With HSE06 hybrid DFT, we obtain for the V_Ga–H_i pair in ZB GaAs (charge 0, spin 1, about Cs symmetry, nucleus: As with 4 Ga at 2.45 to 2.47 Å, 4.06 Å from the atom with the most spin, mean of 2 alike) (remark: the ground state is unsure; the isotropic part lacks core polarization; in a test radical the isotropic part was over 25% off the all-electron value) an A_iso(⁷⁵As) of 8.00 MHz and a ⁷⁵As anisotropic HFCC (A∥ − A_iso)/2 of 9.45 MHz.